Computed values

formula & symmetry & method & mean electronic relative permittivity & long-wavelength refractive index (mean over directions) \\
\hline
ordered Na$_{0.5}$Li$_{0.5}$HgI$_{3}$ & Cm, No. 8 & PBEsol & 5.186 & 2.277 \\
RbAgZnS2 & C2/c & r²SCAN+D3(BJ)-ATM & 5.175 & 2.275 \\